Simulation summary

Q: What does HSE06 give for an N dangling bond (backed by two Si) near the interface of SiO2 on Si3N4 (model 2) (2.9 Å from interface 2 on the amorphous Si3N4 side) (remark: one site in one model; this method missed its lab check)?
A: The thermodynamic charge-state transition energy (0/-1) measured from the valence band top of amorphous Si3N4 is 1.08 eV.

Task: estimate the HISS result for interstitial H near the a-Al2O3/a-Si3N4 interface (amorphous Al2O3 layer, 4.6 Å away from interface 1, bonded to 1 oxygen when the charge is +1 and to 1 aluminum when it is -1) (remark: one site in one model; a metastable level in HSE06; the H stays a proton, with its electrons on the stack's own atoms; the same calculation in HSE06 missed its lab check).
Answer: thermodynamic charge-state transition energy (0/-1) measured from the valence band top of amorphous Si3N4 0.18 eV